Simulation summary

## tetragonal Hf2ZrTcO (space group P4/mmm, #123), spin-orbit: if heavy
Eliashberg theory (on r²SCAN's linear response, with PBEsol's spin-orbit correction) results
coherence length without defects in r2SCAN, with any correction for spin-orbit coupling: 71 nm
spread of the superconducting gap over the Fermi surface in r2SCAN, with any correction for spin-orbit coupling: 226 %
product of λ and the phonons' mean square energy in r2SCAN, with any correction for spin-orbit coupling: 336 meV²

## rhombohedral NaSnTe2 (space group R-3m, #166), spin-orbit: if heavy
Eliashberg theory (on r²SCAN's linear response, with PBEsol's spin-orbit correction) results
coherence length without defects in r2SCAN, with any correction for spin-orbit coupling: 261 nm
product of λ and the phonons' mean square energy in r2SCAN, with any correction for spin-orbit coupling: 49 meV²

## RhTe2 (space group Pa-3), spin-orbit: if heavy
Eliashberg theory (on r²SCAN's linear response, with PBEsol's spin-orbit correction) results
coherence length without defects in r2SCAN, with any correction for spin-orbit coupling: 90 nm
spread of the superconducting gap over the Fermi surface in r2SCAN, with any correction for spin-orbit coupling: 87 %
product of λ and the phonons' mean square energy in r2SCAN, with any correction for spin-orbit coupling: 141 meV²

## tetragonal HfNbCu (space group P4/nmm, #129), spin-orbit: if heavy
Eliashberg theory (on r²SCAN's linear response, with PBEsol's spin-orbit correction) results
coherence length without defects in r2SCAN, with any correction for spin-orbit coupling: 97 nm
spread of the superconducting gap over the Fermi surface in r2SCAN, with any correction for spin-orbit coupling: 62 %
product of λ and the phonons' mean square energy in r2SCAN, with any correction for spin-orbit coupling: 206 meV²

## orthorhombic NbTe3 (space group Cmcm, #63), spin-orbit: if heavy
Eliashberg theory (on r²SCAN's linear response, with PBEsol's spin-orbit correction) results
coherence length without defects in r2SCAN, with any correction for spin-orbit coupling: 656 nm
product of λ and the phonons' mean square energy in r2SCAN, with any correction for spin-orbit coupling: 99 meV²

## tetragonal Ta8W (space group I4/mmm, #139), spin-orbit: if heavy
Eliashberg theory (on r²SCAN's linear response, with PBEsol's spin-orbit correction) results
coherence length without defects in r2SCAN, with any correction for spin-orbit coupling: 72 nm
spread of the superconducting gap over the Fermi surface in r2SCAN, with any correction for spin-orbit coupling: 31 %
product of λ and the phonons' mean square energy in r2SCAN, with any correction for spin-orbit coupling: 168 meV²

## tetragonal Th2InN (space group P4/nmm, #129), spin-orbit: if heavy
Eliashberg theory (on r²SCAN's linear response, with PBEsol's spin-orbit correction) results
coherence length without defects in r2SCAN, with any correction for spin-orbit coupling: 2495 nm
product of λ and the phonons' mean square energy in r2SCAN, with any correction for spin-orbit coupling: 212 meV²

## trigonal CoGaTe3 (space group P-3m1, #164), spin-orbit: if heavy
Eliashberg theory (on r²SCAN's linear response, with PBEsol's spin-orbit correction) results
coherence length without defects in r2SCAN, with any correction for spin-orbit coupling: 2457 nm
product of λ and the phonons' mean square energy in r2SCAN, with any correction for spin-orbit coupling: 92 meV²

## 1T-SiTe2 (space group P-3m1, #164)
Eliashberg theory (on r²SCAN's linear response, with PBEsol's spin-orbit correction) results
coherence length without defects in r2SCAN, with any correction for spin-orbit coupling: 91 nm
product of λ and the phonons' mean square energy in r2SCAN, with any correction for spin-orbit coupling: 220 meV²
logarithmic mean energy of the phonons that couple: 10.3 meV

## orthorhombic La3ThSi8 (space group C222, #21)
Eliashberg theory (on r²SCAN's linear response, with PBEsol's spin-orbit correction) results
coherence length without defects in r2SCAN, with any correction for spin-orbit coupling: 167 nm
product of λ and the phonons' mean square energy in r2SCAN, with any correction for spin-orbit coupling: 400 meV²
logarithmic mean energy of the phonons that couple in r2SCAN, with any correction for spin-orbit coupling: 18.5 meV

## Ba2LaHg2Zn (space group P4/mmm), spin-orbit: if heavy
Eliashberg theory (on r²SCAN's linear response, with PBEsol's spin-orbit correction) results
coherence length without defects in r2SCAN, with any correction for spin-orbit coupling: 1244 nm
product of λ and the phonons' mean square energy: 30 meV²

## hexagonal Ba4Al4SnSi3 (space group P-6m2, #187), spin-orbit: if heavy
Eliashberg theory (on r²SCAN's linear response, with PBEsol's spin-orbit correction) results
coherence length without defects in r2SCAN, with any correction for spin-orbit coupling: 38 nm
spread of the superconducting gap over the Fermi surface in r2SCAN, with any correction for spin-orbit coupling: 27 %
product of λ and the phonons' mean square energy in r2SCAN, with any correction for spin-orbit coupling: 183 meV²

## YHfN2 (space group R-3m), spin-orbit: if heavy
Eliashberg theory (on r²SCAN's linear response, with PBEsol's spin-orbit correction) results
coherence length without defects in r2SCAN, with any correction for spin-orbit coupling: 719 nm
product of λ and the phonons' mean square energy in r2SCAN, with any correction for spin-orbit coupling: 864 meV²

## NaCl-type PaC, spin-orbit: if heavy
Eliashberg theory (on r²SCAN's linear response, with PBEsol's spin-orbit correction) results
coherence length without defects in r2SCAN, with any correction for spin-orbit coupling: 77 nm
spread of the superconducting gap over the Fermi surface in r2SCAN, with any correction for spin-orbit coupling: 81 %
product of λ and the phonons' mean square energy in r2SCAN, with any correction for spin-orbit coupling: 689 meV²

## trigonal In2Te (space group P-3m1, #164), spin-orbit: if heavy
Eliashberg theory (on r²SCAN's linear response, with PBEsol's spin-orbit correction) results
coherence length without defects in r2SCAN, with any correction for spin-orbit coupling: 819 nm
product of λ and the phonons' mean square energy in r2SCAN, with any correction for spin-orbit coupling: 41 meV²

## tetragonal PdBi2 (space group I4/mmm, #139), spin-orbit: if heavy
Eliashberg theory (on r²SCAN's linear response, with PBEsol's spin-orbit correction) results
coherence length without defects in r2SCAN, with any correction for spin-orbit coupling: 40 nm
spread of the superconducting gap over the Fermi surface in r2SCAN, with any correction for spin-orbit coupling: 26 %
product of λ and the phonons' mean square energy in r2SCAN, with any correction for spin-orbit coupling: 65 meV²

## TaNb2Sn (space group P42/mmc), spin-orbit: if heavy
Eliashberg theory (on r²SCAN's linear response, with PBEsol's spin-orbit correction) results
coherence length without defects in r2SCAN, with any correction for spin-orbit coupling: 10 nm
spread of the superconducting gap over the Fermi surface in r2SCAN, with any correction for spin-orbit coupling: 36 %
product of λ and the phonons' mean square energy in r2SCAN, with any correction for spin-orbit coupling: 316 meV²

## tetragonal BaIr2P2 (space group I4/mmm, #139)
Eliashberg theory (on r²SCAN's linear response, with PBEsol's spin-orbit correction) results
coherence length without defects in r2SCAN, with any correction for spin-orbit coupling: 173 nm
product of λ and the phonons' mean square energy in r2SCAN, with any correction for spin-orbit coupling: 319 meV²
logarithmic mean energy of the phonons that couple in r2SCAN, with any correction for spin-orbit coupling: 15.5 meV

## rhombohedral ScWC2 (space group R-3m, #166), spin-orbit: if heavy
Eliashberg theory (on r²SCAN's linear response, with PBEsol's spin-orbit correction) results
coherence length without defects in r2SCAN, with any correction for spin-orbit coupling: 13 nm
spread of the superconducting gap over the Fermi surface in r2SCAN, with any correction for spin-orbit coupling: 40 %
product of λ and the phonons' mean square energy in r2SCAN, with any correction for spin-orbit coupling: 1703 meV²

## tetragonal MgZr5Sb2 (space group P-4m2, #115), spin-orbit: if heavy
Eliashberg theory (on r²SCAN's linear response, with PBEsol's spin-orbit correction) results
coherence length without defects in r2SCAN, with any correction for spin-orbit coupling: 103 nm
spread of the superconducting gap over the Fermi surface in r2SCAN, with any correction for spin-orbit coupling: 46 %
product of λ and the phonons' mean square energy in r2SCAN, with any correction for spin-orbit coupling: 171 meV²

## tetragonal Ta5C4 (space group I4/m, #87), spin-orbit: if heavy
Eliashberg theory (on r²SCAN's linear response, with PBEsol's spin-orbit correction) results
coherence length without defects in r2SCAN, with any correction for spin-orbit coupling: 167 nm
spread of the superconducting gap over the Fermi surface in r2SCAN, with any correction for spin-orbit coupling: 51 %
product of λ and the phonons' mean square energy in r2SCAN, with any correction for spin-orbit coupling: 1039 meV²